Computed values

Q: What does PBE give for the (11-20) facet of Ga2PSb (P3m1, #156) (d_slab = 8.3 Å)?
A: The CBM depth below vacuum is 3.87 eV.

Task: estimate the PBE result for La2SSe2 (P-6m2, #187) (remark: without LO-TO splitting).
Answer: highest-frequency Γ mode without LO–TO splitting 303 cm-1

Task: estimate the rev-vdW-DF2 result for the (100) facet of Pt2Mo-type Ni2V (d_slab = 6.2 Å).
Answer: WF 4.65 eV

Q: What does PBEsol give for a neutral Ti vacancy (site 3 of 3) in TaTi3Si4 (Pmmm) (32-atom cell)?
A: The average outward movement of the atoms coordinating the defect site is -0.070 Å and the maximum change in position of a host atom is 0.110 Å.

Task: estimate the PW91 result for GaAlY2O6 (R-3, #148).
Answer: cell volume per atom 10.9 Å³/atom

Q: What does PBEsol give for the (100) facet of CoRuGeSi (P2_1, #4) (d_slab = 4.6 Å)?
A: The surface energy γ is 2.26 J/m^2.

Q: What does LDA give for Mn substituting for Ti (next to 5 N) in TiNbCN (P-6m2) (16.7% Mn) (remark: doubtful)?
A: The net spin magnetisation per cell is 2.928 μB.

Task: estimate the PET-MAD-S 1.6 (machine-learned potential) result for Li2ClBr (P3m1, #156).
Answer: E_f -1.95 eV atom⁻¹

Task: estimate the PBE+D3(BJ) result for a sheet of Sn2S3Se (C2/m) (1 layer).
Answer: CBM depth below vacuum 5.26 eV

Q: What does r2SCAN give for a 2D slab of BiSb3Te3Se3?
A: The IP is 5.17 eV.

Q: What does PBEsol give for the (11-20) facet of AlGaInAs3 (P3m1, #156) (d_slab = 4.1 Å)?
A: The IP is 5.37 eV.

Task: estimate the PBE+D3(BJ) result for the (11-20) facet of ZnMgO2 (R3m, #160) (d_slab = 4.9 Å).
Answer: CBM depth below vacuum 2.91 eV